- gas-phase dissociative electron attachment e⁻ + TeCl(OiPr) → TeCl + OiPr⁻: B2GP-PLYP-D3(BJ)//ωB97X-D3(BJ) (remark: not checked against measurements) thermodynamic threshold energy at 0 K 0.58 eV
- gas-phase dissociative ionization e⁻ + MeCH=NH → HCNH + CH3⁺ + 2 e⁻, parent molecule: ethanimine: B2GP-PLYP-D3(BJ)//ωB97X-D3(BJ) (remark: this method's mean absolute error is over its lab check's limit) thermodynamic threshold energy at 0 K 13.49 eV
- the gas-phase dissociative electron attachment e⁻ + C2H3F → C2H3 + F⁻, parent molecule: fluoroethylene: B2GP-PLYP-D3(BJ)//ωB97X-D3(BJ) (remark: not checked against measurements) thermodynamic threshold energy at 0 K 1.90 eV
- the gas-phase dissociative electron attachment e⁻ + ZnEtPh → ZnEt⁻ + Ph: B2GP-PLYP-D3(BJ)//ωB97X-D3(BJ) (remark: not checked against measurements) thermodynamic threshold energy at 0 K 2.79 eV